Compound	Symmetry	Case	Method	Remark	Result
ordered Ba$_{0.25}$Sr$_{0.75}$HgIn	Pm	-	BEEF-vdW	-	DOS near E$_F$ (about ±0.4 eV) 0.543 states/eV per atom
VZr$_2$Se$_5$S	Cm	-	HSE12s	doubtful: the run may have ended in a false, metastable or unconverged electronic or spin state	DOS near E$_F$ (about ±0.4 eV) 0.308 states/eV per atom; near-E$_F$ spin polarization 31.50 %; highest spin moment of any atom 1.835 Bohr magnetons
SrPb$_5$Si$_2$Cl$_4$	C2/m	-	r2SCAN+SOC	-	DOS near E$_F$ (about ±0.4 eV) 0.213 states/eV per atom
hcp Cd	-	-	HSE12s	doubtful: the k-mesh, or the interpolation on it, may be too coarse	DOS near E$_F$ (about ±0.4 eV) 0.261 states/eV per atom
MnRu$_3$Sn$_8$	P422	-	mBEEF	-	DOS near E$_F$ (about ±0.4 eV) 0.501 states/eV per atom; near-E$_F$ spin polarization -21.95 %; highest spin moment of any atom 3.892 Bohr magnetons
SnZr$_3$STe$_7$	P3m1	-3.6% biaxial strain in the (0001) plane	M06-SX	-	DOS near E$_F$ (about ±0.4 eV) 0.193 states/eV per atom
ordered PtS$_{0.5}$Se$_{1.25}$Te$_{0.25}$	P3m1	+1% biaxial strain in the (0001) plane	HSE06+D3(BJ)	doubtful: it relaxed to a cell whose proportions differ from the given one's by over 8%	DOS near E$_F$ (about ±0.4 eV) 0.207 states/eV per atom; elastic strain energy 2.484 meV atom⁻¹; mean in-plane stress σ$_∥$ (positive = tensile) 2.150 GPa
Ti3Te5Se	P31m	-	LDA	-	DOS near E$_F$ (about ±0.4 eV) 0.538 states/eV per atom